DFT results

1. tetragonal LaAu2Ge2 in P4/nmm, no. 129, point defect La_Au^0 (5-fold site), cell size N_atoms = 30: r²SCAN+SOC electronic density of states near the Fermi level (within about 0.4 eV) 0.360 states/eV per atom
2. tetragonal AgLiMnAsTe4 in I-4, no. 82: optB86b-vdW electronic density of states near the Fermi level (within about 0.4 eV) 0.299 states/eV per atom, spin polarisation in the vicinity of the Fermi level 46.61 %, maximum spin magnetic moment on a single atom 3.736 μ_B
3. tetragonal MoPd9Ag2 in P4/mmm, no. 123, point defect Cu_Pd (site 1 of 4), 1/18 substitution: r²SCAN+rVV10 electronic density of states near the Fermi level (within about 0.4 eV) 0.880 states/eV per atom
4. tetragonal Ba2MgAg3Zn4 in P-4m2, no. 115, point defect Zn_i^0, cell size N_atoms = 30: r²SCAN electronic density of states near the Fermi level (within about 0.4 eV) 0.516 states/eV per atom
5. trigonal RhNiP in P31m, no. 157, point defect Se_P (3-fold site), 1/9 substitution: r²SCAN+SOC electronic density of states near the Fermi level (within about 0.4 eV) 0.394 states/eV per atom
6. hexagonal Hf3Zr7Ga3Sb3 in P-62m, no. 189, point defect Ga_Hf^0, cell size N_atoms = 32: PBEsol electronic density of states near the Fermi level (within about 0.4 eV) 0.648 states/eV per atom
7. trigonal Co7Pd2Ni5 in P3m1, no. 156, point defect Au_Pd (next to 6 Ni and 6 Pd), 25% Au doping: r²SCAN electronic density of states near the Fermi level (within about 0.4 eV) 0.973 states/eV per atom, spin polarisation in the vicinity of the Fermi level -70.36 %, M_tot per cell 33.87 μ_B, maximum spin magnetic moment on a single atom 2.006 μ_B
8. trigonal TaNbSi3C5 in P3m1, no. 156: PBEsol electronic density of states near the Fermi level (within about 0.4 eV) 0.338 states/eV per atom
9. tetragonal TiRh5Zn2 in I4/mmm, no. 139, point defect Va_Rh^0 (next to 8 Rh and 4 Ti), cell size N_atoms = 32: r²SCAN+SOC electronic density of states near the Fermi level (within about 0.4 eV) 0.719 states/eV per atom
10. CaRh2P2 in I4/mmm, As substituting for P, 25% As: r²SCAN electronic density of states near the Fermi level (within about 0.4 eV) 0.539 states/eV per atom
11. hexagonal SrHfCu4Al2 in P-6m2, no. 187, point defect Hf_Cu^0 (11-fold site), cell size N_atoms = 32: HISS electronic density of states near the Fermi level (within about 0.4 eV) 0.405 states/eV per atom
12. tetragonal HfRuPdGa in I-4m2, no. 119, point defect Ti_Hf, 1/8 substitution: HSE12 electronic density of states near the Fermi level (within about 0.4 eV) 0.201 states/eV per atom
13. tetragonal VGeO4 in I-4, no. 82, point defect Va_V^0, cell size N_atoms = 30: PBEsol electronic density of states near the Fermi level (within about 0.4 eV) 0.047 states/eV per atom, M_tot per cell 0.000 μ_B, maximum spin magnetic moment on a single atom 0.000 μ_B
14. tetragonal MgNiSi3 in I4mm, no. 107: revTPSS electronic density of states near the Fermi level (within about 0.4 eV) 0.349 states/eV per atom
15. TiRh3 in Pm-3m, Pb substituting for Ti, 1 in 8: optPBE-vdW electronic density of states near the Fermi level (within about 0.4 eV) 0.915 states/eV per atom
16. hexagonal NbS in P-6m2, no. 187, point defect Se_S, 3.7% Se doping: r²SCAN+SOC electronic density of states near the Fermi level (within about 0.4 eV) 0.588 states/eV per atom
17. C15 TaCr2, point defect Sc_Ta, 1/8 substitution: LAK electronic density of states near the Fermi level (within about 0.4 eV) 0.713 states/eV per atom
18. monoclinic CsCo3O6 in C2/m, no. 12, point defect Va_O^0 (site 1 of 2), cell size N_atoms = 30: LDA electronic density of states near the Fermi level (within about 0.4 eV) 0.864 states/eV per atom
19. tetragonal RuRh2Pt in I-4m2, no. 119: PBEsol electronic density of states near the Fermi level (within about 0.4 eV) 1.223 states/eV per atom
20. monoclinic Sc6AsP2Sb3 in C2/m, no. 12, point defect O_i^0, cell size N_atoms = 36: HSE03 electronic density of states near the Fermi level (within about 0.4 eV) 0.189 states/eV per atom
21. BaPtBiO6 in P312, N substituting for O, 1 in 18: HSE06 (remark: doubtful: the cells may differ in a second way, such as a distortion that only some of them made, so their differences needn't come from the stated change) electronic density of states near the Fermi level (within about 0.4 eV) 0.295 states/eV per atom
22. Y3PtGa3 in P-1: optB88-vdW electronic density of states near the Fermi level (within about 0.4 eV) 0.722 states/eV per atom
23. monoclinic Zr4ZnO2 in P21/m, no. 11: r²SCAN+SOC electronic density of states near the Fermi level (within about 0.4 eV) 0.465 states/eV per atom
24. TiTaSe4 in C2/m: r²SCAN electronic density of states near the Fermi level (within about 0.4 eV) 0.368 states/eV per atom
25. monoclinic TiMo2CrN4 in Cm, no. 8, point defect O_N (next to 3 Cr and 3 Ti), 1/16 substitution: PBEsol (remark: doubtful: the cells may differ in a second way, such as a distortion that only some of them made, so their differences needn't come from the stated change) electronic density of states near the Fermi level (within about 0.4 eV) 0.466 states/eV per atom, spin polarisation in the vicinity of the Fermi level 3.96 %, M_tot per cell 0.435 μ_B, maximum spin magnetic moment on a single atom 1.367 μ_B
26. monoclinic Hf2TiSnTe8 in P2/m, no. 10: rev-vdW-DF2 electronic density of states near the Fermi level (within about 0.4 eV) 0.440 states/eV per atom
27. trigonal In2CuAu3Sn3 in P3m1, no. 156: r²SCAN electronic density of states near the Fermi level (within about 0.4 eV) 0.332 states/eV per atom
28. cubic SrCa3Pt in Pm-3m, no. 221, point defect Sr_Ca^0, cell size N_atoms = 40: GAM electronic density of states near the Fermi level (within about 0.4 eV) 0.662 states/eV per atom
29. trigonal Pt2Ge in P31m, no. 157, point defect Be_Ge (site 1 of 2), 1/9 substitution: r²SCAN+SOC electronic density of states near the Fermi level (within about 0.4 eV) 0.341 states/eV per atom
30. rhombohedral TiTa2NbC3 in R3m, no. 160, point defect Va_C^0 (next to 3 Nb and 3 Ta), cell size N_atoms = 28: PBEsol electronic density of states near the Fermi level (within about 0.4 eV) 0.533 states/eV per atom
31. cubic TiCoCuAl in F-43m, no. 216, point defect W_Ti, 1/8 substitution: HSE06 electronic density of states near the Fermi level (within about 0.4 eV) 0.547 states/eV per atom
32. MgBi2 in C2/m, neutral Bi-on-Mg antisite, 36-atom cell: r²SCAN+SOC (remark: doubtful: the cells may differ in a second way, such as a distortion that only some of them made, so their differences needn't come from the stated change) electronic density of states near the Fermi level (within about 0.4 eV) 0.438 states/eV per atom